At the GFN1-xTB (tight binding) level, WMoSe4 [Pmma] (+1% equibiaxial strain in (001)) shows a strain energy of 1.425 meV per atom and a mean in-plane stress (negative in compression) of 1.140 GPa.
According to SevenNet-l3i5 (machine-learned potential), MgCd3ZnTe5 [Cm] (-1% biaxial strain in the (001) plane) has a strain energy of 1.001 meV per atom and a mean in-plane stress (negative in compression) of -0.467 GPa.